Relaxed structures from a DFT study of these cases:
- H2 adsorbed on a full inhibitor layer of butyl(dimethylamino)dimethylsilane (bound by SiMe2(nBu)(NMe2) → SiC8H20N* + ½ H2; 1.3 per nm²) on bare Cu(111)
- the reaction C8H20NSi* + H2 → SiMe2(nBu)(NMe2) + H* at a full inhibitor layer of butyl(dimethylamino)dimethylsilane (bound by SiMe2(nBu)(NMe2) → SiC8H20N* + ½ H2; 1.3 per nm²) on bare Cu(111)

They can include metastable forms and reference structures, such as a clean host or a free molecule. Learned potentials proposed many of the starting structures, and made any amorphous part.

A slab (C16Cu108H40N2Si2), relaxed in r2SCAN+rVV10 with the first 54 atoms held:
168
Lattice="13.0813 0 0 -6.5407 11.3288 0 0 0 27.5" pbc="T T F"
Cu 2.907 0 6
Cu 7.267 0 6
Cu 11.628 0 6
Cu 0.727 1.259 6
Cu 5.087 1.259 6
Cu 9.448 1.259 6
Cu -1.454 2.518 6
Cu 2.907 2.518 6
Cu 7.267 2.518 6
Cu 0.727 3.776 6
Cu 5.087 3.776 6
Cu 9.448 3.776 6
Cu -1.454 5.035 6
Cu 2.907 5.035 6
Cu 7.267 5.035 6
Cu -3.634 6.294 6
Cu 0.727 6.294 6
Cu 5.087 6.294 6
Cu -1.454 7.553 6
Cu 2.907 7.553 6
Cu 7.267 7.553 6
Cu -3.634 8.811 6
Cu 0.727 8.811 6
Cu 5.087 8.811 6
Cu -5.814 10.07 6
Cu -1.453 10.07 6
Cu 2.907 10.07 6
Cu 1.454 0 8.055
Cu 5.814 0 8.055
Cu 10.174 0 8.055
Cu -0.727 1.259 8.055
Cu 3.634 1.259 8.055
Cu 7.994 1.259 8.055
Cu 1.454 2.518 8.055
Cu 5.814 2.518 8.055
Cu 10.174 2.518 8.055
Cu -0.727 3.776 8.055
Cu 3.634 3.776 8.055
Cu 7.994 3.776 8.055
Cu -2.907 5.035 8.055
Cu 1.454 5.035 8.055
Cu 5.814 5.035 8.055
Cu -0.727 6.294 8.055
Cu 3.634 6.294 8.055
Cu 7.994 6.294 8.055
Cu -2.907 7.553 8.055
Cu 1.454 7.553 8.055
Cu 5.814 7.553 8.055
Cu -5.087 8.811 8.055
Cu -0.727 8.811 8.055
Cu 3.634 8.811 8.055
Cu -2.907 10.07 8.055
Cu 1.454 10.07 8.055
Cu 5.814 10.07 8.055
Cu 2.178 1.242 10.101
Cu 10.894 1.245 10.08
Cu -0.007 2.507 10.08
Cu 4.365 2.481 10.115
Cu 8.716 2.504 10.074
Cu -2.168 3.793 10.125
Cu 2.176 3.769 10.081
Cu 6.534 3.76 10.073
Cu -0.016 5.03 10.099
Cu 4.352 5.025 10.084
Cu 8.723 5.038 10.127
Cu -2.211 6.278 10.137
Cu 2.156 6.284 10.115
Cu 6.525 6.28 10.087
Cu -0.009 7.536 10.083
Cu 4.357 7.543 10.09
Cu 8.717 7.511 10.12
Cu -2.173 8.795 10.117
Cu 2.183 8.8 10.077
Cu 6.535 8.803 10.084
Cu -4.363 10.067 10.095
Cu -0.009 10.081 10.136
Cu 4.358 10.059 10.088
Cu -2.194 11.318 10.082
Cu 2.144 11.316 10.135
Cu 6.53 11.319 10.089
Cu 6.521 1.222 10.16
Cu 0.71 1.235 12.123
Cu 9.47 1.257 12.103
Cu 2.879 2.527 12.114
Cu 7.263 2.524 12.094
Cu 11.632 2.501 12.105
Cu 0.732 3.732 12.102
Cu 9.439 3.744 12.098
Cu 5.07 3.753 12.101
Cu 2.902 5.018 12.125
Cu 7.217 5.012 12.101
Cu 5.066 6.274 12.133
Cu 2.908 7.535 12.128
Cu 7.212 7.541 12.109
Cu -1.451 7.55 12.136
Cu -3.681 8.778 12.079
Cu 0.757 8.809 12.071
Cu 5.077 8.796 12.141
Cu 2.936 10.042 12.113
Cu -1.48 10.055 12.134
Cu 7.245 10.054 12.124
Cu 5.082 11.314 12.131
Cu 5.043 1.208 12.228
Cu -1.441 5.047 12.228
Cu 0.741 6.265 12.161
Cu -3.666 11.322 12.157
Cu 9.377 6.257 12.342
Cu 7.317 0.007 12.357
C 4.483 0.015 13.893
C -0.875 6.248 13.886
H -1.009 7.346 14.048
H -1.933 10.247 14.058
H 3.468 0.209 14.281
H 0.14 6.062 14.279
H 6.185 3.027 14.47
H 10.502 3.237 14.48
N 7.322 0.063 14.623
H -0.079 3.452 14.646
N 9.369 6.202 14.619
H 8.205 7.965 14.628
H 1.945 9.629 14.636
H 9.383 0.502 14.745
H 3.686 2.818 14.651
H 7.308 5.762 14.738
H -3.138 8.242 14.749
H 11.959 1.211 14.773
H 8.328 1.919 14.759
H 8.363 4.345 14.752
H 4.736 5.057 14.772
H 0.205 9.352 14.75
H 1.365 1.433 14.899
H 2.248 4.84 14.908
Si 5.705 0.678 15.128
C 8.431 0.895 15.12
C 8.259 5.369 15.114
Si -2.096 5.589 15.125
C -3.951 7.586 15.073
C 1.017 10.007 15.078
C 5.718 2.539 15.339
C -2.108 3.729 15.344
C 4.302 3.097 15.521
C -0.69 3.173 15.52
C -0.644 1.656 15.658
C 4.26 4.614 15.658
H 0.805 0.04 15.828
C 0.779 1.131 15.776
C 2.838 5.143 15.781
H 2.815 6.234 15.831
H 8.473 0.901 16.22
H 6.336 2.795 16.21
H 10.361 3.476 16.22
H 8.217 5.361 16.214
H -4.039 7.643 16.166
H 1.1 9.951 16.171
H 3.818 2.639 16.392
H -0.203 3.633 16.388
H 11.839 1.346 16.524
H 4.861 4.923 16.521
H 1.278 1.531 16.663
H 2.341 4.746 16.671
C -1.692 6.323 16.809
H -1.573 7.408 16.773
H -1.354 10.194 16.784
C -1.238 11.28 16.815
H 4.356 0.367 17.17
H -0.747 5.905 17.167
H 6.065 0.188 17.562
H -2.456 6.092 17.556

A slab (C16Cu108H42N2Si2), relaxed in r2SCAN+rVV10 with the first 54 atoms held:
170
Lattice="13.0813 0 0 -6.5407 11.3288 0 0 0 27.5" pbc="T T F"
Cu 2.907 0 6
Cu 7.267 0 6
Cu 11.628 0 6
Cu 0.727 1.259 6
Cu 5.087 1.259 6
Cu 9.448 1.259 6
Cu -1.454 2.518 6
Cu 2.907 2.518 6
Cu 7.267 2.518 6
Cu 0.727 3.776 6
Cu 5.087 3.776 6
Cu 9.448 3.776 6
Cu -1.454 5.035 6
Cu 2.907 5.035 6
Cu 7.267 5.035 6
Cu -3.634 6.294 6
Cu 0.727 6.294 6
Cu 5.087 6.294 6
Cu -1.454 7.553 6
Cu 2.907 7.553 6
Cu 7.267 7.553 6
Cu -3.634 8.811 6
Cu 0.727 8.811 6
Cu 5.087 8.811 6
Cu -5.814 10.07 6
Cu -1.453 10.07 6
Cu 2.907 10.07 6
Cu 1.454 0 8.055
Cu 5.814 0 8.055
Cu 10.174 0 8.055
Cu -0.727 1.259 8.055
Cu 3.634 1.259 8.055
Cu 7.994 1.259 8.055
Cu 1.454 2.518 8.055
Cu 5.814 2.518 8.055
Cu 10.174 2.518 8.055
Cu -0.727 3.776 8.055
Cu 3.634 3.776 8.055
Cu 7.994 3.776 8.055
Cu -2.907 5.035 8.055
Cu 1.454 5.035 8.055
Cu 5.814 5.035 8.055
Cu -0.727 6.294 8.055
Cu 3.634 6.294 8.055
Cu 7.994 6.294 8.055
Cu -2.907 7.553 8.055
Cu 1.454 7.553 8.055
Cu 5.814 7.553 8.055
Cu -5.087 8.811 8.055
Cu -0.727 8.811 8.055
Cu 3.634 8.811 8.055
Cu -2.907 10.07 8.055
Cu 1.454 10.07 8.055
Cu 5.814 10.07 8.055
Cu 2.177 1.242 10.1
Cu 10.893 1.245 10.08
Cu -0.007 2.507 10.08
Cu 4.364 2.479 10.115
Cu 8.715 2.503 10.074
Cu -2.169 3.793 10.125
Cu 2.176 3.768 10.081
Cu 6.533 3.759 10.073
Cu -0.016 5.029 10.099
Cu 4.351 5.023 10.084
Cu 8.722 5.038 10.127
Cu -2.211 6.278 10.137
Cu 2.156 6.283 10.115
Cu 6.525 6.279 10.086
Cu -0.01 7.535 10.083
Cu 4.356 7.541 10.09
Cu 8.718 7.51 10.12
Cu -2.173 8.795 10.118
Cu 2.182 8.799 10.076
Cu 6.535 8.801 10.084
Cu -4.364 10.066 10.094
Cu -0.009 10.081 10.136
Cu 4.358 10.058 10.087
Cu -2.195 11.317 10.083
Cu 2.143 11.315 10.135
Cu 6.53 11.318 10.089
Cu 6.521 1.221 10.16
Cu 0.709 1.234 12.123
Cu 9.47 1.257 12.103
Cu 2.878 2.525 12.114
Cu 7.262 2.522 12.095
Cu 11.631 2.5 12.105
Cu 0.731 3.73 12.102
Cu 9.438 3.743 12.098
Cu 5.069 3.751 12.101
Cu 2.902 5.016 12.125
Cu 7.216 5.011 12.101
Cu 5.065 6.272 12.133
Cu 2.908 7.534 12.128
Cu 7.212 7.54 12.109
Cu -1.452 7.55 12.135
Cu -3.681 8.777 12.079
Cu 0.757 8.808 12.07
Cu 5.077 8.794 12.14
Cu 2.936 10.041 12.112
Cu -1.48 10.055 12.136
Cu 7.245 10.052 12.124
Cu 5.081 11.313 12.13
Cu 5.044 1.206 12.23
Cu -1.442 5.047 12.228
Cu 0.74 6.265 12.162
Cu -3.668 11.32 12.154
Cu 9.376 6.256 12.343
Cu 7.319 0.006 12.36
C 4.492 0.015 13.897
C -0.874 6.249 13.885
H -1.009 7.347 14.047
H -1.928 10.246 14.061
H 3.478 0.213 14.284
H 0.141 6.064 14.278
H 6.202 3.021 14.47
H 10.51 3.237 14.48
N 7.333 0.055 14.622
H -0.071 3.455 14.65
N 9.369 6.199 14.62
H 8.197 7.957 14.629
H 1.946 9.615 14.629
H 9.395 0.486 14.741
H 3.703 2.82 14.653
H 7.31 5.75 14.737
H 11.965 1.214 14.77
H 8.347 1.908 14.761
H 8.37 4.338 14.752
H 4.761 5.055 14.77
H -3.146 8.241 14.752
H 0.205 9.348 14.752
H 1.373 1.44 14.904
H 2.272 4.848 14.909
Si 5.718 0.674 15.13
C 8.447 0.883 15.119
C 8.262 5.361 15.114
Si -2.094 5.59 15.125
C -3.957 7.581 15.074
C 1.023 9.998 15.075
H 4.896 9.734 15.171
C 5.736 2.535 15.34
C -2.102 3.73 15.344
C 4.321 3.098 15.522
C -0.684 3.174 15.521
C -0.639 1.657 15.656
C 4.284 4.615 15.658
H 0.808 0.039 15.818
C 0.783 1.13 15.775
C 2.865 5.15 15.781
H 2.846 6.241 15.829
H 4.848 9.808 15.913
H 8.49 0.885 16.219
H 6.355 2.791 16.21
H 10.366 3.475 16.219
H 8.218 5.354 16.214
H -4.047 7.637 16.168
H 1.113 9.942 16.168
H 3.837 2.642 16.395
H -0.198 3.632 16.392
H 11.842 1.344 16.52
H 4.888 4.924 16.52
H 1.279 1.522 16.669
H 2.368 4.756 16.673
C -1.69 6.326 16.808
H -1.573 7.411 16.77
H -1.346 10.192 16.787
C -1.222 11.277 16.818
H 4.377 0.371 17.179
H -0.745 5.91 17.166
H 6.087 0.179 17.562
H -2.454 6.095 17.556

A slab (C16Cu108H42N2Si2), relaxed in r2SCAN+rVV10 with the first 54 atoms held:
170
Lattice="13.0813 0 0 -6.5407 11.3288 0 0 0 27.5" pbc="T T F"
Cu 2.907 0 6
Cu 7.267 0 6
Cu 11.628 0 6
Cu 0.727 1.259 6
Cu 5.087 1.259 6
Cu 9.448 1.259 6
Cu -1.454 2.518 6
Cu 2.907 2.518 6
Cu 7.267 2.518 6
Cu 0.727 3.776 6
Cu 5.087 3.776 6
Cu 9.448 3.776 6
Cu -1.454 5.035 6
Cu 2.907 5.035 6
Cu 7.267 5.035 6
Cu -3.634 6.294 6
Cu 0.727 6.294 6
Cu 5.087 6.294 6
Cu -1.454 7.553 6
Cu 2.907 7.553 6
Cu 7.267 7.553 6
Cu -3.634 8.811 6
Cu 0.727 8.811 6
Cu 5.087 8.811 6
Cu -5.814 10.07 6
Cu -1.453 10.07 6
Cu 2.907 10.07 6
Cu 1.454 0 8.055
Cu 5.814 0 8.055
Cu 10.174 0 8.055
Cu -0.727 1.259 8.055
Cu 3.634 1.259 8.055
Cu 7.994 1.259 8.055
Cu 1.454 2.518 8.055
Cu 5.814 2.518 8.055
Cu 10.174 2.518 8.055
Cu -0.727 3.776 8.055
Cu 3.634 3.776 8.055
Cu 7.994 3.776 8.055
Cu -2.907 5.035 8.055
Cu 1.454 5.035 8.055
Cu 5.814 5.035 8.055
Cu -0.727 6.294 8.055
Cu 3.634 6.294 8.055
Cu 7.994 6.294 8.055
Cu -2.907 7.553 8.055
Cu 1.454 7.553 8.055
Cu 5.814 7.553 8.055
Cu -5.087 8.811 8.055
Cu -0.727 8.811 8.055
Cu 3.634 8.811 8.055
Cu -2.907 10.07 8.055
Cu 1.454 10.07 8.055
Cu 5.814 10.07 8.055
Cu 2.179 1.242 10.101
Cu 10.895 1.246 10.079
Cu -0.005 2.508 10.08
Cu 4.365 2.48 10.116
Cu 8.716 2.503 10.073
Cu -2.169 3.793 10.124
Cu 2.177 3.769 10.082
Cu 6.534 3.76 10.072
Cu -0.016 5.029 10.099
Cu 4.352 5.025 10.085
Cu 8.723 5.039 10.128
Cu -2.211 6.278 10.136
Cu 2.157 6.283 10.116
Cu 6.525 6.28 10.087
Cu -0.008 7.536 10.084
Cu 4.357 7.543 10.09
Cu 8.717 7.511 10.12
Cu -2.173 8.795 10.117
Cu 2.183 8.8 10.077
Cu 6.535 8.802 10.084
Cu -4.363 10.067 10.094
Cu -0.008 10.081 10.136
Cu 4.358 10.059 10.088
Cu -2.194 11.317 10.082
Cu 2.144 11.316 10.134
Cu 6.531 11.32 10.089
Cu 6.521 1.223 10.158
Cu 0.711 1.235 12.124
Cu 9.473 1.258 12.1
Cu 2.879 2.526 12.115
Cu 7.262 2.527 12.092
Cu 11.633 2.501 12.104
Cu 0.733 3.732 12.104
Cu 9.438 3.744 12.098
Cu 5.071 3.752 12.102
Cu 2.904 5.018 12.13
Cu 7.217 5.013 12.102
Cu 5.066 6.275 12.133
Cu -1.45 7.548 12.135
Cu 2.908 7.535 12.13
Cu 7.212 7.541 12.109
Cu -3.681 8.777 12.078
Cu 0.758 8.81 12.072
Cu 5.076 8.796 12.142
Cu 2.935 10.043 12.113
Cu -1.478 10.053 12.134
Cu 7.245 10.053 12.123
Cu 5.082 11.314 12.131
Cu 5.043 1.206 12.226
Cu -1.444 5.046 12.224
Cu 0.743 6.264 12.163
Cu -3.667 11.32 12.155
Cu 9.376 6.258 12.344
Cu 7.317 0.014 12.353
C -0.874 6.239 13.88
C -2.055 11.319 13.886
H -0.983 7.338 14.05
H -1.908 10.224 14.052
H 3.466 0.164 14.273
H 0.138 6.031 14.269
H 6.096 3.05 14.484
H 10.487 3.246 14.479
N 7.324 0.113 14.614
H 3.609 2.717 14.648
N 9.371 6.215 14.621
H 8.228 7.992 14.623
H 2.014 9.727 14.637
H 9.369 0.627 14.722
H 8.264 2.005 14.738
H -0.091 3.433 14.651
H 11.914 1.208 14.767
H 8.346 4.369 14.761
H 4.507 5.015 14.759
H 7.307 5.797 14.76
H -3.112 8.247 14.754
H 0.289 9.381 14.752
H 1.322 1.383 14.905
Si 5.691 0.678 15.123
C 8.406 0.987 15.102
C 8.258 5.393 15.126
Si -2.096 5.592 15.123
C -3.935 7.602 15.073
C 1.073 10.072 15.076
C 5.644 2.536 15.345
C -2.12 3.733 15.344
H 2.127 7.214 15.283
C 4.202 3.031 15.521
C -0.709 3.16 15.522
H 3.007 4.806 15.634
C -0.686 1.642 15.655
C 4.072 4.546 15.653
C 0.726 1.09 15.778
H -5.81 11.327 15.827
H 1.849 7.238 15.974
H 8.454 0.998 16.202
H 6.251 2.796 16.221
H 10.344 3.485 16.218
H 8.227 5.386 16.226
H -4.028 7.659 16.166
H 1.16 10.023 16.17
H 3.74 2.551 16.392
H -0.219 3.61 16.394
H 11.787 1.339 16.517
H 1.228 1.477 16.67
C -1.68 6.327 16.803
H -1.551 7.411 16.764
H -1.309 10.17 16.77
C -1.23 11.259 16.806
H 5.793 4.931 16.925
C 4.718 5.12 16.905
H 4.575 6.201 16.96
H 4.352 0.314 17.163
H -0.739 5.901 17.161
H 6.066 0.189 17.554
H -2.445 6.106 17.554
H 4.287 4.677 17.809

A slab (C16Cu108H40N2Si2), relaxed in r2SCAN+rVV10 with the first 54 atoms held:
168
Lattice="13.0813 0 0 -6.5407 11.3288 0 0 0 27.5" pbc="T T F"
Cu 2.907 0 6
Cu 7.267 0 6
Cu 11.628 0 6
Cu 0.727 1.259 6
Cu 5.087 1.259 6
Cu 9.448 1.259 6
Cu -1.454 2.518 6
Cu 2.907 2.518 6
Cu 7.267 2.518 6
Cu 0.727 3.776 6
Cu 5.087 3.776 6
Cu 9.448 3.776 6
Cu -1.454 5.035 6
Cu 2.907 5.035 6
Cu 7.267 5.035 6
Cu -3.634 6.294 6
Cu 0.727 6.294 6
Cu 5.087 6.294 6
Cu -1.454 7.553 6
Cu 2.907 7.553 6
Cu 7.267 7.553 6
Cu -3.634 8.811 6
Cu 0.727 8.811 6
Cu 5.087 8.811 6
Cu -5.814 10.07 6
Cu -1.453 10.07 6
Cu 2.907 10.07 6
Cu 1.454 0 8.055
Cu 5.814 0 8.055
Cu 10.174 0 8.055
Cu -0.727 1.259 8.055
Cu 3.634 1.259 8.055
Cu 7.994 1.259 8.055
Cu 1.454 2.518 8.055
Cu 5.814 2.518 8.055
Cu 10.174 2.518 8.055
Cu -0.727 3.776 8.055
Cu 3.634 3.776 8.055
Cu 7.994 3.776 8.055
Cu -2.907 5.035 8.055
Cu 1.454 5.035 8.055
Cu 5.814 5.035 8.055
Cu -0.727 6.294 8.055
Cu 3.634 6.294 8.055
Cu 7.994 6.294 8.055
Cu -2.907 7.553 8.055
Cu 1.454 7.553 8.055
Cu 5.814 7.553 8.055
Cu -5.087 8.811 8.055
Cu -0.727 8.811 8.055
Cu 3.634 8.811 8.055
Cu -2.907 10.07 8.055
Cu 1.454 10.07 8.055
Cu 5.814 10.07 8.055
Cu 2.178 1.242 10.1
Cu 10.894 1.245 10.08
Cu -0.007 2.507 10.08
Cu 4.365 2.48 10.115
Cu 8.716 2.503 10.074
Cu -2.169 3.793 10.125
Cu 2.176 3.769 10.081
Cu 6.534 3.759 10.073
Cu -0.016 5.029 10.099
Cu 4.352 5.024 10.084
Cu 8.722 5.038 10.128
Cu -2.211 6.278 10.137
Cu 2.156 6.283 10.116
Cu 6.525 6.28 10.087
Cu -0.009 7.536 10.083
Cu 4.357 7.542 10.09
Cu 8.718 7.511 10.12
Cu -2.173 8.796 10.117
Cu 2.183 8.8 10.076
Cu 6.535 8.802 10.084
Cu -4.364 10.066 10.095
Cu -0.009 10.081 10.136
Cu 4.358 10.059 10.088
Cu -2.194 11.317 10.083
Cu 2.144 11.315 10.135
Cu 6.531 11.319 10.089
Cu 6.521 1.222 10.16
Cu 0.709 1.235 12.124
Cu 9.47 1.257 12.103
Cu 2.879 2.526 12.114
Cu 7.263 2.523 12.095
Cu 11.632 2.501 12.105
Cu 0.732 3.731 12.102
Cu 9.439 3.743 12.098
Cu 5.07 3.752 12.102
Cu 2.902 5.017 12.127
Cu 7.217 5.011 12.102
Cu 5.066 6.273 12.133
Cu 2.908 7.534 12.129
Cu 7.213 7.54 12.109
Cu -1.451 7.551 12.134
Cu -3.681 8.778 12.079
Cu 0.757 8.809 12.07
Cu 5.077 8.795 12.141
Cu 2.935 10.042 12.112
Cu -1.48 10.056 12.136
Cu 7.245 10.053 12.124
Cu 5.082 11.314 12.131
Cu 5.044 1.207 12.23
Cu -1.441 5.047 12.227
Cu 0.74 6.265 12.162
Cu -3.668 11.321 12.154
Cu 9.378 6.256 12.342
Cu 7.319 0.006 12.358
C 4.489 0.017 13.896
C -0.869 6.249 13.883
H -1.006 7.346 14.046
H -1.93 10.248 14.06
H 3.475 0.215 14.283
H 0.147 6.067 14.276
H 6.201 3.023 14.468
H 10.518 3.233 14.481
N 7.328 0.056 14.623
H -0.064 3.451 14.646
N 9.376 6.196 14.621
H 8.206 7.954 14.633
H 1.94 9.614 14.632
H 9.391 0.484 14.745
H 3.701 2.828 14.66
H 7.318 5.748 14.74
H 0.199 9.349 14.749
H 11.978 1.21 14.781
H 8.345 1.906 14.763
H 8.377 4.335 14.752
H 4.754 5.064 14.778
H -3.138 8.237 14.751
H 1.383 1.436 14.907
H 2.267 4.855 14.948
Si 5.714 0.676 15.13
C 8.443 0.881 15.122
C 8.27 5.358 15.116
Si -2.086 5.587 15.124
C -3.947 7.578 15.076
C 1.016 9.998 15.076
C 5.735 2.537 15.339
C -2.093 3.727 15.344
C 4.323 3.102 15.527
C -0.674 3.174 15.521
C -0.626 1.658 15.664
C 4.288 4.619 15.669
H 0.825 0.044 15.839
C 0.798 1.135 15.784
C 2.87 5.153 15.814
H 2.852 6.244 15.868
H 8.485 0.885 16.222
H 6.358 2.792 16.207
H 10.376 3.474 16.221
H 8.227 5.35 16.216
H -4.034 7.634 16.17
H 1.101 9.94 16.169
H 3.84 2.644 16.4
H -0.186 3.637 16.388
H 11.858 1.35 16.531
H 4.902 4.923 16.526
H 1.296 1.538 16.67
H 2.386 4.755 16.71
C -1.68 6.324 16.806
H -1.563 7.409 16.768
H -1.354 10.196 16.786
C -1.229 11.28 16.818
H 4.371 0.375 17.177
H -0.735 5.908 17.164
H 6.08 0.18 17.562
H -2.444 6.093 17.555

A slab (C8Cu108H21NSi), relaxed in r2SCAN+rVV10 with the first 54 atoms held:
139
Lattice="13.0813 0 0 -6.5407 11.3288 0 0 0 27.5" pbc="T T F"
Cu 2.907 0 6
Cu 7.267 0 6
Cu 11.628 0 6
Cu 0.727 1.259 6
Cu 5.087 1.259 6
Cu 9.448 1.259 6
Cu -1.454 2.518 6
Cu 2.907 2.518 6
Cu 7.267 2.518 6
Cu 0.727 3.776 6
Cu 5.087 3.776 6
Cu 9.448 3.776 6
Cu -1.454 5.035 6
Cu 2.907 5.035 6
Cu 7.267 5.035 6
Cu -3.634 6.294 6
Cu 0.727 6.294 6
Cu 5.087 6.294 6
Cu -1.454 7.553 6
Cu 2.907 7.553 6
Cu 7.267 7.553 6
Cu -3.634 8.811 6
Cu 0.727 8.811 6
Cu 5.087 8.811 6
Cu -5.814 10.07 6
Cu -1.453 10.07 6
Cu 2.907 10.07 6
Cu 1.454 0 8.055
Cu 5.814 0 8.055
Cu 10.174 0 8.055
Cu -0.727 1.259 8.055
Cu 3.634 1.259 8.055
Cu 7.994 1.259 8.055
Cu 1.454 2.518 8.055
Cu 5.814 2.518 8.055
Cu 10.174 2.518 8.055
Cu -0.727 3.776 8.055
Cu 3.634 3.776 8.055
Cu 7.994 3.776 8.055
Cu -2.907 5.035 8.055
Cu 1.454 5.035 8.055
Cu 5.814 5.035 8.055
Cu -0.727 6.294 8.055
Cu 3.634 6.294 8.055
Cu 7.994 6.294 8.055
Cu -2.907 7.553 8.055
Cu 1.454 7.553 8.055
Cu 5.814 7.553 8.055
Cu -5.087 8.811 8.055
Cu -0.727 8.811 8.055
Cu 3.634 8.811 8.055
Cu -2.907 10.07 8.055
Cu 1.454 10.07 8.055
Cu 5.814 10.07 8.055
Cu 2.177 1.243 10.103
Cu 10.898 1.243 10.088
Cu -0.004 2.516 10.103
Cu 4.367 2.48 10.115
Cu 8.716 2.502 10.084
Cu 2.165 3.77 10.099
Cu 6.536 3.763 10.086
Cu 10.904 3.769 10.108
Cu -0.01 5.024 10.073
Cu 4.351 5.025 10.085
Cu 8.714 5.02 10.094
Cu -2.185 6.271 10.104
Cu 2.16 6.282 10.107
Cu 6.533 6.279 10.096
Cu -0.008 7.53 10.097
Cu 4.356 7.542 10.094
Cu 8.712 7.534 10.085
Cu -2.182 8.811 10.1
Cu 2.175 8.8 10.083
Cu 6.535 8.798 10.094
Cu -4.361 10.068 10.111
Cu -0.007 10.081 10.148
Cu 4.357 10.058 10.089
Cu -2.19 11.317 10.091
Cu 2.144 11.316 10.138
Cu 6.534 11.315 10.09
Cu 6.526 1.224 10.163
Cu 0.71 1.244 12.126
Cu 9.468 1.262 12.108
Cu 2.87 2.534 12.11
Cu 7.269 2.528 12.103
Cu 11.616 2.484 12.13
Cu 5.082 3.757 12.099
Cu 9.442 3.769 12.128
Cu 2.921 5.027 12.122
Cu 7.26 5.027 12.133
Cu 5.082 6.277 12.132
Cu 9.436 6.269 12.134
Cu -1.478 7.548 12.116
Cu 2.902 7.532 12.126
Cu 7.253 7.531 12.136
Cu -3.675 8.762 12.109
Cu 0.728 8.77 12.098
Cu 5.085 8.788 12.138
Cu -1.487 10.049 12.149
Cu 2.93 10.032 12.107
Cu 7.25 10.054 12.132
Cu 5.083 11.305 12.132
Cu 5.047 1.21 12.226
Cu 0.705 3.767 12.178
Cu -1.46 5.02 12.185
Cu 0.713 6.27 12.179
Cu -3.661 11.321 12.165
Cu 0.778 11.322 12.362
H -0.009 5.024 13.13
C 4.486 0.041 13.896
H -1.981 10.273 14.084
H 3.486 0.29 14.289
H 6.358 3.007 14.438
N 7.343 0.016 14.572
H 3.844 2.958 14.583
H 1.905 9.542 14.594
H 9.418 0.374 14.723
H 8.424 1.837 14.738
H 5.071 5.118 14.742
H 0.155 9.321 14.699
H 2.558 5.108 14.817
C 0.987 9.95 15.028
Si 5.75 0.684 15.106
C 8.481 0.805 15.088
C 5.846 2.543 15.295
C 4.468 3.191 15.461
C 4.534 4.707 15.609
C 3.157 5.346 15.703
H 3.223 6.435 15.767
H 1.064 9.895 16.121
H 8.506 0.798 16.187
H 6.468 2.767 16.172
H 3.943 2.763 16.324
H 5.137 4.962 16.488
H 2.608 4.984 16.577
H -1.348 10.24 16.792
C -1.179 11.318 16.805
H 4.449 0.457 17.184
H 6.157 0.201 17.525

A molecule (C8H21NSi), relaxed in r2SCAN+rVV10:
31
C8H21NSi
Si 0.981 0.549 0.733
C 0.135 0.425 2.396
H 0.002 1.412 2.846
H -0.839 -0.065 2.358
H 0.765 -0.159 3.071
C 2.683 1.285 0.994
H 2.626 2.227 1.543
H 3.316 0.6 1.564
C -2.336 -2.49 -0.946
C -1.221 -1.897 -0.096
C 0.065 -1.686 -0.886
C 1.234 -1.152 -0.052
H -3.252 -2.633 -0.37
H -2.043 -3.46 -1.355
H -2.572 -1.836 -1.789
H -1.017 -2.549 0.761
H -1.553 -0.94 0.32
H -0.142 -0.992 -1.709
H 0.345 -2.637 -1.357
H 1.485 -1.87 0.74
H 2.131 -1.096 -0.682
C 0.514 1.892 -1.629
N 0.048 1.579 -0.296
C -1.335 1.939 -0.094
H -0.099 1.408 -2.404
H 1.544 1.558 -1.77
H 0.487 2.973 -1.818
H -1.651 1.713 0.923
H -2.008 1.406 -0.785
H -1.489 3.014 -0.26
H 3.194 1.482 0.049
